First-principles data

Crystal & Symmetry & Case & Theory & Remark & Result \\
\hline
AlLa$_2$SrO & P4/mmm, #123 & neutral strontium on the aluminum site (SrAl), pure-element reservoirs, 30-atom supercell & hybrid DFT (HSE06) & doubtful: it includes the strain energy of another functional's geometry & formation enthalpy 3.6 eV \\
CdCN2 & R-3m & Au substituting for Cd, 1 in 8 & DFT (r2SCAN) & - & net magnetic moment of the simulation cell (spin only) 1 Bohr magnetons; maximum spin magnetic moment on a single atom 0.421 Bohr magnetons \\